| formula | space group | system | theory | remark | calculated VBM–CBM gap [eV] | experiment |
|---|---|---|---|---|---|---|
| HfSe2 | Pca21 | - | PBEsol0 | - | 2.1 | HfSe2 (P-3m1): band gap = 1.13 eV (n-type) |
| rock-salt SrO | Fm-3m | +0.5% uniaxial strain along [110] | PBEsol | - | 3.2 | unstrained SrO (NaCl type, Fm-3m): band gap = 6.0 eV (approximate) |
| ordered Hg0.5Mg0.5S0.75Se0.25 | Pmm2, no. 25 | on the lattice of Cd2Mg2S3Se | evGW0@r2SCAN | - | 2.1 | - |
| FrRb2TaO4 (francium rubidium tantalum oxide) | I-42m, no. 121 | -1% biaxial strain in the (001) plane | DD-PBE0 | - | 6.6 | - |
| Br4K2O2Os | I4/mmm, no. 139 | - | HSE06 | - | 3.1 | - |
| γ-CuTi | P4/nmm, no. 129 | -1.5% biaxial strain in the (110) plane | LDA | - | 0.0 | - |
| MgHgZn2Te4 | P3m1 | -3% biaxial strain in the (0001) plane, other dimensions held | r2SCAN | - | 1.0 | - |
| CHf2Sb | R-3m, no. 166 | - | MS1 | - | 0.0 | - |
| rhombohedral As | - | -3% uniaxial strain along [11-20] | HSE06+D3(BJ) | - | 0.0 | unstrained As (grey amorphous): band gap = 1.2 eV (300 K) |
| intermetallic La2NiPtZn | Cm, no. 8 | - | HSEsol | - | 0.0 | - |
| CrSe4Te2W2 | P3m1, no. 156 | -1.2% uniaxial strain along [0001] | HSE06 | not the ground state; doubtful | 1.2 | - |
| Au3ZnAl2 | P4/mmm | - | HSE06 | - | 0.0 | - |